Simulation summary

When an O vacancy with added H near the interface of orthorhombic Hf0.5Zr0.5O2(100) on amorphous SiO2 (1.8 Å into the orthorhombic Hf0.5Zr0.5O2 from interface 2) is calculated with DFT-HSE06 (remark: one site in one model; shallow levels aren't counted; the passivant doesn't stay bonded at the defect; its depth differs with its charge), the lowest-energy charge state with the Fermi level at the valence-band maximum of orthorhombic Hf₀.₅Zr₀.₅O₂ is 3 e and the q_stable at EF = E_CBM of orthorhombic Hf₀.₅Zr₀.₅O₂ is -1 e.